| Formula | Case | Theory | Remark | Result |
|---|---|---|---|---|
| P42/nmc-phase ZrO2 with 6.25% Y and 6.25% Sc cation substitution, compensated by vacancies on 3.12% of the O sites | stress-free, one quasi-random Zr28Y2Sc2O62 cell | r²SCAN+rVV10 | - | mean Born dynamical charge of Y 3.98 e; mean Born dynamical charge of Zr 5.39 e; mean Born dynamical charge of Sc 3.94 e; mean Born dynamical charge of O -2.69 e |
| tetragonal (P42/nmc) HfO2 with Y on 6.25% of the cation sites and compensating vacancies on 1.56% of the O sites | clamped to the polar phase's (001) plane at +3% biaxial strain, in its own lowest orientation, one quasi-random Hf30Y2O63 cell | r²SCAN+rVV10 | the tetragonal cell is distorted, and is tetragonal only on average | mean Born dynamical charge of Y 3.93 e; mean Born dynamical charge of Hf 5.11 e; mean Born dynamical charge of O -2.56 e |
| polar o-Hf0.5Zr0.5O2 with 12.5% of the cations replaced by Y and 3.12% of the O sites left vacant as compensation | (001) film at +2% biaxial strain, one quasi-random Hf14Zr14Y4O62 cell | r²SCAN+rVV10 | - | mean Born dynamical charge of Y 3.94 e; mean Born dynamical charge of Hf 5.15 e; mean Born dynamical charge of Zr 5.26 e; mean Born dynamical charge of O -2.60 e |
| Y-doped polar orthorhombic (Pca2_1) Hf0.5Zr0.5O2 with Y on 6.25% of cation sites, compensating vacancies on 1.56% and uncompensated vacancies on 1.56% of the O sites | stress-free, one quasi-random Hf15Zr15Y2O62 cell | r²SCAN+rVV10 | - | mean Born dynamical charge of Y 4.05 e; mean Born dynamical charge of Hf 5.24 e; mean Born dynamical charge of Zr 5.16 e; mean Born dynamical charge of O -2.65 e |